When the (100) surface of HfNF in Pmn21 (8.3 Å film) is calculated with HSEsol, the electron affinity is 2.09 eV.
We ran LAK on a (010) thin film of Cl2Sr (ca. 13 Å thick, outermost chlorine exchanged for iodine) and found that its electron affinity is 2.73 eV.
As measured, In2O3 (Ia-3) has an electron affinity of 4.5 eV. We ran r²SCAN on the (0 1 0) face of Rh2O3(II)-type In2O3 (film 5.5 angstroms in thickness) and found that its electron affinity is 5.41 eV.
When a 2D form of CdCl8PbSn2 is calculated with PBEsol, the electron affinity is 4.21 eV.